Simulation summary

We ran r²SCAN on r²SCAN+rVV10 geometries on the reaction Al-O + HF → Al-F + H-O of one molecule with one Al-O bond in amorphous-phase MgAl2O4 (at one 1.76 Å bond picked for a low transition state, with the attacked Al bonded to 4 O, and the leaving O to 2 Al and 1 Mg at angles of 109° and 151° to the bond) (remark: barely checked against measurements; a learned potential made the glass; other bonds change too; probably about 0.2 eV too low, to judge by coupled cluster on molecules; the search is unsure in glasses with a metal; includes the molecule's move from another atom, where it may react more easily; the attacked bond doesn't fully break; a higher saddle may lie on the way) and found that its activation barrier (from the molecule's lowest state beside the bond) is 0.11 eV. We ran rev-vdW-DF2 on r²SCAN+rVV10 geometries on the reaction Sr-O + H2 → Sr-H + H-O of one molecule with one Sr-O bond in amorphous-phase SrTiO3 (at the bond with the lowest transition state found) (remark: barely checked against measurements; a learned potential made the glass; probably about 0.2 eV too low, to judge by coupled cluster on molecules; the search is unsure in glasses with a metal; reducing the cations instead may be far more favourable; the attacked bond doesn't fully break; includes the molecule's move from another atom, where it may react more easily) and found that its activation barrier (from the molecule's lowest state beside the bond) is 0.27 eV. We ran HSE06-D3(BJ)//r²SCAN+rVV10 with a ωB97M-V cluster correction on the reaction SiH3* → SiH2* + H* (decomposition of an adsorbed fragment; the group's H moves to a surface C atom that is bonded to its site) at two bonded surface atoms (C-SiH3 and bare C) on otherwise H-covered diamond(110) (1.07 nm² cell) (remark: r2SCAN+rVV10 missed its lab check on barriers; the reference surface relaxed to a lower form) and found that its activation barrier is 1.12 eV and its reverse barrier is 1.28 eV. When the reaction O-SiCl3* + OH → O-SiCl2(OH)* + Cl (ligand's substitution by a radical; following O-H* + SiCl4 → O-SiCl3* + HCl; the grafted Si is bonded to one O of the surface) on α-cristobalite SiO2(101) with a single-silanol density of 4.9 nm⁻² (1.63 nm² cell) is calculated with r²SCAN+rVV10 (remark: not checked against measurements; a barrierless path may exist; a lower path may exist), the activation barrier (from the adsorbed state) is 0.04 eV, the transition-state energy (relative to the separated reactants) is -0.11 eV, the reverse barrier (from the adsorbed products) is 1.19 eV and the overall barrier (largest rise from any state to a later one, desorption included) is 0.40 eV. We ran RPBE//r²SCAN+rVV10 on the reaction SiH2Cl* → SiHCl* + H* (decomposition of an adsorbed fragment; the group's H moves to a surface Si atom that is three or more bonds from its site, and its Si atom bonds to a surface Si atom that is two bonds from its site) at the two atoms of one dimer (Si-SiH2Cl and Si-Cl) on otherwise clean Si(001)-2×1, strained by −1.5% in its plane (2.29 nm² cell) (remark: r2SCAN+rVV10 missed its lab check on barriers; a bare dimer is flat rather than buckled in some state; a spin crossing wasn't calculated; the reference surface relaxed to a lower form) and found that its activation barrier is 1.12 eV and its reverse barrier is 1.26 eV. We ran r²SCAN+rVV10 on the reaction PH3(g) → PH2* + H* (dissociative adsorption; PH2 goes to the Ga atom and H to the As atom) at two bonded surface atoms (bare Ga and bare As) on +3.0% biaxially strained clean GaAs(110) (1.44 nm² cell) (remark: this method missed its lab check on barriers) and found that its activation barrier (from the adsorbed state) is 1.28 eV, its transition-state energy (relative to the separated reactants) is 0.45 eV and its reverse barrier is 1.09 eV. We ran HSE06-D3(BJ)//r²SCAN+rVV10 on the reaction O-H* + AlCl3 → O-AlCl2* + HCl (first ligand exchange) on (-111) surface of monoclinic ZrO2, hydroxylated with 4.5 bridging OH per nm² (1.33 nm² cell) (remark: r2SCAN+rVV10 missed its lab check on barriers; no saddle was found) and found that its activation barrier (from the adsorbed state) is 1.60 eV. We ran HSE06-D3(BJ)//r²SCAN+rVV10 on the reaction AsH2C(CH3)3(g) → AsHC(CH3)3* + H* (dissociative adsorption) at the two atoms of one dimer (bare As and bare As) on clean AlAs(001)-c(4×4)β surface (the dimer is the middle one of its block, 1.28 nm² cell) (remark: r2SCAN+rVV10 missed its lab check on barriers) and found that its activation barrier (from the adsorbed state) is 1.90 eV, its transition-state energy (relative to the separated reactants) is 1.18 eV and its overall barrier (largest rise from any state to a later one) is 1.90 eV.